DFT results

crystal & system & method & remark & result \\
\hline
reaction MoCp(CO)2(NO)* + O* → MoCp(CO)(NO)* + CO2* on Mo(110) precovered with 4.6 O per nm² & slab area 1.75 × 10⁻¹⁴ cm² per cell & rev-vdW-DF2 & the barrier may be too high, as the path starts above the reactants' lowest state & r(Mo···C) of the scissile bond in the transition structure 3.37 Å; C···O distance in the TS geometry (bond making) 1.45 Å; imaginary frequency of the transition state (magnitude, rigid slab) 82 cm-1; transition-state net Bader charge of the adsorbate -2.85 e; zero-point energy correction to the forward activation energy -0.02 eV \\
OZn & carbon substitutional on oxygen, total magnetization (μB): 2 for q = 0, 1 for q = -1 & r2SCAN & one charge would lose its carrier to a band; this method missed its lab check & ε(0/-) − E$_v$ 1.30 eV; E$_c$ − ε(0/-) -0.04 eV \\